According to DFT-r2SCAN, Y2CoPtAl4 (space group Amm2, no. 38) has an ε2 at 3 eV excluding the intraband (Drude) term of 11 and an ε2 at 5 eV excluding the intraband (Drude) term of 8.1. At the DFT-r2SCAN level, SrPtCd (space group Pnma) shows a nearest-neighbour Pt–Cd distance of 2.84 angstrom and a nearest-neighbour Sr–Pt distance of 3.19 angstrom. According to r2SCAN+rVV10, Li2TlScCl6 (space group R-3, no. 148) has a volume per atom of 26.0 Å3/atom. According to DFT-r2SCAN, BaLa2WO7 (space group P2_1/c, no. 14) has a ⟨q_Bader⟩(Ba) of 1.60 e, a ⟨q_Bader⟩(La) of 2.17 e, a ⟨q_Bader⟩(W) of 3.09 e and a ⟨q_Bader⟩(O) of -1.29 e. At the DFT-r2SCAN level, HfIrCu (space group Cmcm) shows a real relative permittivity (n² − k²) at 633 nm of -2.5 and an imaginary part of the relative permittivity at 633 nm of 20. According to DFT-r2SCAN, Nb4RuPt3 (space group Pmmm, no. 47) has a dNN(Nb–Nb) of 2.80 angstrom, a nearest-neighbour Nb–Ru distance of 2.80 angstrom, a nearest-neighbour Nb–Pt distance of 2.81 angstrom and a dNN(Pt–Pt) of 2.82 angstrom. At the DFT-r2SCAN level, Ti5TaN6 (space group C2/m) shows a DOS(EF) (with SOC) of 0.43 per eV per atom and a cohesive energy with SOC of 6.76 eV atom⁻¹. At the r2SCAN+rVV10 level, Sb4As3Se (space group Pm, no. 6) shows a Vzz at the Se nucleus of 7.89 ×10²¹ V/m² and a Se-site field-gradient asymmetry parameter of 0.89.